First-principles data

CdLi2STe [P3m1]; DFT (PBEsol); hole effective mass mh* harmonically averaged over directions 0.351 m₀
Zn2CdSe3 [Cmc21]; DFT (PBEsol); lowest ω_opt(Γ) (< 0 if imaginary) 42.92 cm-1
Y2InSc4N7 [R-3m], at 4.5 GPa; DFT (r2SCAN); calculated lowest direct bandgap 1.343 eV
Fr2NiF6 [Fm-3m]; hybrid DFT (HSE06); formation energy from the elements -2.3 eV atom⁻¹